Calculated properties

scandium oxide Sc₂O (I4₁/amd), (001) surface, 12.0 Å thick film | vdW-DF-cx | electronic DOS in a window of about ±0.2 eV centered on the Fermi energy: 0.792 states/eV per atom
BiCeOS₂ (P4/nmm), (100) surface, 8.0 Å thick film | DFT-PBEsol (remark: doubtful) | electronic DOS in a window of about ±0.2 eV centered on the Fermi energy: 1.657 states/eV per atom
intermetallic AgAl (P4/nmm), (100) surface, 5.7 Å thick film | r2SCAN+D3(BJ)+SOC | electronic DOS in a window of about ±0.2 eV centered on the Fermi energy: 0.363 states/eV per atom
intermetallic SrCaAg (C2/m), (010) surface, 8.7 Å thick film | DFT-HSE06 | electronic DOS in a window of about ±0.2 eV centered on the Fermi energy: 0.693 states/eV per atom
intermetallic Ta₆Nb (C2/m) | HSE03 | electronic DOS in a window of about ±0.2 eV centered on the Fermi energy: 1.174 states/eV per atom
CGe₄, (112̄0)-oriented slab, film thickness ~7 Å, {110}-oriented with respect to the parent cubic axes | GAM | electronic DOS in a window of about ±0.2 eV centered on the Fermi energy: 0.362 states/eV per atom
molybdenum chromium carbide MoCrC (P3m1), (112̄0) surface, 4.4 Å thick film | DFT-PBEsol | electronic DOS in a window of about ±0.2 eV centered on the Fermi energy: 1.172 states/eV per atom
intermetallic Pd₃Au₄Cu (C2/m) | HISS | electronic DOS in a window of about ±0.2 eV centered on the Fermi energy: 0.218 states/eV per atom
intermetallic YPtPdIn, (110)-oriented slab, t ≈ 12 Å, outermost In atoms replaced with Al | HISS (remark: doubtful) | electronic DOS in a window of about ±0.2 eV centered on the Fermi energy: 0.493 states/eV per atom
intermetallic Zr₂TaRh (P4/mmm), (110) surface, 4.6 Å thick film | DFT-PBEsol | electronic DOS in a window of about ±0.2 eV centered on the Fermi energy: 1.094 states/eV per atom
ordered Sr₀.₅Ca₂.₅Zn₂ (P4/mmm), (110) surface, 10.4 Å thick film | DFT-HSE06 (remark: doubtful) | electronic DOS in a window of about ±0.2 eV centered on the Fermi energy: 0.781 states/eV per atom
ordered RuGe₀.₅Si₀.₅ (Fm3̄m) | DFT-r2SCAN | electronic DOS in a window of about ±0.2 eV centered on the Fermi energy: 0.168 states/eV per atom | Fermi velocity averaged over the Fermi surface: 9.036 10⁵ m/s